| Compound | Space group | Theory | Remark | E_f [eV atom⁻¹] |
|---|---|---|---|---|
| ordered Sb2Se1.5Te1.5 | #12 | r2SCAN | doubtful: it includes the strain energy of another functional's geometry | -0.18 |